Calculated properties

compound & space group & method & result \\
\hline
thorium sulfide (ThS2) & Fm-3m, No. 225 & r2SCAN shifted to the HSE06 gap & refractive index in the long-wavelength limit 2.67; electronic part of the relative permittivity (ε_el) 7.13; RI at 589 nm 2.86; Abbe coefficient 11; threshold energy for direct absorption of 1 per micrometer 3.52 eV; computed absorption edge offset above E_g 0.18 eV \\
yttrium silver scandium telluride (YAg3Sc2Te6) & C2/m, No. 12 & r2SCAN+rVV10 shifted to the HSE06 gap & refractive index in the long-wavelength limit 3.24; electronic part of the relative permittivity (ε_el) 10.5; RI at 589 nm 4.24; birefringence Δn at long wavelengths 0.154; birefringence value (Δn) at λ = 589 nm 0.591; threshold energy for direct absorption of 1 per micrometer 1.74 eV \\
magnesium indium gallium sulfide (MgInGaS4) & I-4, No. 82 & r2SCAN shifted to the HSE06 gap & refractive index in the long-wavelength limit 2.24; electronic part of the relative permittivity (ε_el) 5.00; RI at 589 nm 2.34; birefringence Δn at long wavelengths 0.009; birefringence value (Δn) at λ = 589 nm 0.010; Abbe coefficient 16 \\
AcBrClF & R3m & r2SCAN+rVV10 shifted to the HSE06 gap & refractive index in the long-wavelength limit 1.79; electronic part of the relative permittivity (ε_el) 3.22; RI at 589 nm 1.82; birefringence Δn at long wavelengths 0.015; birefringence value (Δn) at λ = 589 nm 0.015; Abbe coefficient 43 \\